At the HSE06 on r²SCAN geometries level, an O atom (bonded to 1 Ga and 2 Zn; 3.83 Å from the defect) at an O vacancy holding one H (charge +1; as H on metal; the missing O was bonded to 2 In, 1 Ga and 1 Zn; nearest metals Ga at 1.8 Å, Zn at 2.0 Å, In at 2.5 Å, In at 3.1 Å and In at 3.7 Å) in low-density a-InGaZnO₄ (ρ = 5.24 g/cm³) (remark: such values missed their lab check; a learned potential made the glass) shows an oxygen-17 quadrupolar coupling C_Q of 5.05 MHz.
At the harmonic transition-state theory on optB88-vdW//rev-vdW-DF2 level, CHOH(ads) → CH(ads) + OH(ads) on Mo₃Si(110) with Si termination (remark: the same calculation in rev-vdW-DF2 missed its lab check on barriers) shows a log10(kf/s⁻¹) at 200 °C of 9.8, a log10(kf/s⁻¹) at 300 °C of 10.5, a log10(kf/s⁻¹) at 400 °C of 10.9 and a log10 kb (s⁻¹ per site, unit coverages) at 300 °C of -0.1.
According to PBEsol + Landauer transport, the C11b MoSi₂(110)/F/C11b MoSi₂(110) junction with 2.8 F atoms/nm² (listed from the bottom up, close-packed rows parallel) (remark: the same calculation in r2SCAN missed its lab check on sharp joins of pure metals; an idealized interface; sensitive to the cell, as the crystal has few channels) has a spin-up areal resistance of 41.6 fΩ m² and a spin-down specific resistance of 87.8 fΩ m².
At the PBEsol on HSE06 geometries level, Al on La's site in hexagonal La2O3 [P-3m1] (charge -1, spin 1/2, about Cs symmetry, nucleus: La with 7 O at 2.32 to 2.73 Å, 3.86 Å from the atom with the most spin, mean of 2 alike) (remark: hardly checked against measurements for such a metal; the cell is far too small for this state; the orbital term is left out, and may be large; the isotropic part lacks core polarization) shows a ¹³⁹La isotropic hyperfine coupling constant of 21.4 MHz and an anisotropic ¹³⁹La hyperfine coupling constant b (A∥ = a + 2b) of -0.35 MHz.
At the ωB97X-D3(BJ) level, gaseous MoCl3(PMe3)2⁻ (triplet, anion of: trichlorobis(trimethylphosphine)molybdenum) shows a minimum Cl atomic spin population (Hirshfeld) of 0.05, a maximum Hirshfeld spin population on a single Cl atom of 0.12, a lowest Hirshfeld spin population on one trimethylphosphine ligand of 0.05 and a highest Hirshfeld spin population on one trimethylphosphine ligand of 0.08.
According to DFT-r2SCAN, substitutional Mo on the Ru site in amorphous Ru₅₀Ti₅₀ (mean over sites) (remark: not checked against measurements; a learned potential made the glass; sites were chosen for an easy hop of the host's atom) has a vacancy binding energy, Eb, with a neighbouring Ru vacancy (positive if attractive) of -0.12 eV and a migration barrier into a neighboring Ru vacancy of 0.58 eV.
According to r²SCAN-D4//ωB97X-D3(BJ), the gas-phase dissociation SiMe2(NH2) → SiMe(NH2) + CH3 (remark: not checked against measurements) has a BDE at 0 K of 2.17 eV.
According to ωB97M-V//r²SCAN+rVV10, the reaction Ru(PhEt)(Et-chd) → Ru(PhEt)* + Et-chd (Ru(PhEt)(Et-chd) = (1-ethyl-1,4-cyclohexadiene)(ethylbenzene)ruthenium) on β-Si₃N₄(0001) slab carrying 6.0 OH and 6.0 NH surface groups per nm² (1.50 nm² cell) (remark: not checked against measurements; the slab has a lower form) has an overall reaction energy, separated reactants to separated products of 2.01 eV.
According to r²SCAN + Boltzmann transport with a constant mean free path, Ni12P5 [I4/m] (r2SCAN structure) (remark: not checked against measurements) has a relative resistivity change in a transverse magnetic field (orbital effect, averaged over three axes, B times mean free path of 100 T nm) of 2.8 %, a relative resistivity change in a transverse magnetic field (orbital effect, averaged over three axes, B times mean free path of 1000 T nm) of 64 %, an orbital Δρ/ρ (B ∥ I, three-axis average, Bℓ = 100 T nm) of 1.2 % and an orbital Δρ/ρ (B ∥ I, three-axis average, Bℓ = 1000 T nm) of 19 %.
At the r²SCAN with spin–orbit coupling + Boltzmann transport with a constant mean free path level, B11 TiAu (r2SCAN structure) (remark: not checked against measurements) shows a relative resistivity change in a transverse magnetic field (orbital effect, averaged over three axes, B times mean free path of 100 T nm) of 0.66 %, a relative resistivity change in a transverse magnetic field (orbital effect, averaged over three axes, B times mean free path of 1000 T nm) of 22 %, an orbital Δρ/ρ (B ∥ I, three-axis average, Bℓ = 100 T nm) of 0.13 % and an orbital Δρ/ρ (B ∥ I, three-axis average, Bℓ = 1000 T nm) of 4.0 %.
At the HSE06 on r²SCAN+rVV10 geometries level, ZrO₂:Si (6.25 cat%) in the monoclinic P21/c phase (clamped to the polar phase's (001) plane at -3% biaxial strain, in its own lowest orientation, one quasi-random Zr30Si2O64 cell) (remark: not checked against measurements) shows a relative energy with respect to the ferroelectric Pca2_1 film of -55.0 meV per formula unit.
At the RPBE//rev-vdW-DF2 level, *AlH(CH₃O) → *Al(CH₃O) + *H on Al₃Ta(110) (Al-terminated) (remark: this method puts whole depositions too far uphill) shows a ΔE of reaction with adsorbates at infinite separation of 0.85 eV.
At the BEEF-vdW on rescaled rev-vdW-DF2 geometries level, Ir(111) with one top-layer Ir atom replaced by Sb (Sb relaxes off the site) (remark: the same calculation in rev-vdW-DF2 missed its lab check on pure metals) shows a substitution energy of Sb for Ir (Sb referenced to gas-phase SbH₃ minus 3/2 H₂, Ir to solid Ir) of -2.38 eV and a segregation energy E_seg with respect to the same type of site at a depth of 4.4 Å (negative if this site is favoured) of -2.22 eV.
At the DD-PBE0 on r²SCAN geometries level, an isolated Zn atom dissolved in a-SiOC (9% C, no H) (charge +1, Fermi level at mid-gap, mean over cells' lowest sites) (remark: not checked against measurements; the glass is a bond-switching model) shows a solution energy (atomic Zn reference) of 0.54 eV.
According to ωB97X-D3(BJ), gas-phase silyl group transfer between TaCl₅ and SiH₂Cl₂ producing Ta(SiHCl₂)Cl₄ and HCl has a Δ‡S at 298 K and 1 bar (singlet PES, referenced to separated reactants) of -162.5 J/(mol K) and a vibrational zero-point component of Δ‡H on the singlet PES referenced to the separated reactants of -5.1 kJ mol⁻¹.
At the DD-r²SCAN level, Ge on Ga's site next to interstitial F in wurtzite GaN [P63mc] (in its lowest form at each charge) (remark: not checked against measurements) shows a V_rel (q = 0) of 6.4 Å3, a rate of change of formation energy with (001) in-plane biaxial tensile strain at charge 0 of -129 meV/%, a strain derivative of the defect formation energy for uniaxial stress along [100] (tensile strain positive), charge state 0, minimum over defect orientations of -45 meV/% and a strain derivative of the defect formation energy for uniaxial stress along [100] (tensile strain positive), charge state 0, maximum over defect orientations of -40 meV/%.
At the B2GP-PLYP-D3(BJ)//ωB97X-D3(BJ) level, gaseous Zr(MeCp)Me(OMe) (name: methoxo(methyl)(methylcyclopentadienyl)zirconium) (remark: not checked against measurements) shows a vertical IE of 5.85 eV, an adiabatic ionization energy (AIE) of 5.70 eV, a vertical EA of 0.18 eV, an adiabatic electron affinity of 0.25 eV and a vertical electron detachment energy of the anion of 0.30 eV.
At the DFT-r2SCAN level, a Ga atom (bonded to 4 O; 2.45 Å from the defect) at interstitial H (charge -1; as H on metal; nearest metals In at 1.7 Å, Ga at 2.5 Å, Ga at 2.6 Å, Ga at 3.3 Å and Ga at 3.3 Å) in amorphous oxide with a metal composition of In:Ga:Zn = 2:2:1 (remark: not checked against measurements; a learned potential made the glass; the structure isn't a minimum in HSE06; usually not the lowest form at this charge; without the cell's charged background, about 0.2 eV higher per unit of positive charge; with the core hole its sign may differ) shows an initial-state Ga 1s binding energy relative to the average for gallium in the defect-free film of -0.07 eV and an initial-state contribution to the Ga 1s binding energy shift, referenced to the same atom with no defect present of -0.11 eV.
According to r²SCAN+rVV10//rev-vdW-DF2, the elementary step CH₃N(C)CH₂CNCH₂* + * → CH₃N(C)CH₂CNCH* + H* on Co(0001) (remark: the same calculation in rev-vdW-DF2 missed its lab check; its magnetic state may differ from rev-vdW-DF2's) has an Ea from the adsorbed reactant of 0.53 eV.
At the harmonic transition-state theory on r²SCAN+rVV10//rev-vdW-DF2 level, RhO(hfac)* → RhO* + hfac* on the Rh(111) surface (hfac: hexafluoroacetylacetonate) (remark: the same calculation in rev-vdW-DF2 missed its lab check on barriers; the slab's lower magnetic state isn't used) shows a log10(kf/s⁻¹) at 200 °C of 5.4, a log10(kf/s⁻¹) at 300 °C of 6.7, a log10(kf/s⁻¹) at 400 °C of 7.6 and a log10 kb (s⁻¹ per site, unit coverages) at 300 °C of 10.9.
At the DFT-r2SCAN level, baddeleyite-type HfO₂ (fourfold O site) shows an O–Hf distance (4th nearest Hf atom) of 2.24 Å, an O–Hf stretching force constant for the 4th nearest Hf atom of 1.1 eV/Å², a NN O–O distance r(O–O) of 2.52 Å, a longitudinal force constant between O and its nearest O neighbour of 4.9 eV/Å², a d(O–O) to the 2nd nearest O of 2.56 Å and an O–O stretching force constant for the 2nd nearest O neighbor of 4.4 eV/Å².
At the r²SCAN with spin–orbit coupling level, Ca₂MgPd₂ [Immm, orthorhombic] (r2SCAN structure, axes a < b < c) shows an areal ballistic conductance for transport normal to the (111) plane of 0.549 ×10¹⁵ S/m².
At the PBE0-D3(BJ)//ωB97X-D3(BJ) level, the gas-phase DEA channel TaCl₄(NSi₂H₆) + e⁻ → TaCl₄ + NSi₂H₆⁻ (remark: not checked against measurements) shows a reaction threshold energy from thermochemistry at 0 K of 0.98 eV.
At the PBE0-D3(BJ) level, gaseous Ti(OMe)4(NCMe) (NCMe: acetonitrile) shows a closest Ti-O separation between the central atom and its ligands of 1.766 Å, a r_max(Ti–O), central atom to ligand of 1.813 Å, a coordination bond length Ti-N, central atom to ligand of 4.017 Å, an IAO partial charge of the central Ti atom of 1.50 e and a net atomic charge of the central titanium atom by Bader partitioning of 2.32 e.